At the PBEsol level, FeCo6Ni2 (Immm, No. 71) shows a maximum local spin moment of 2.422 Bohr magnetons.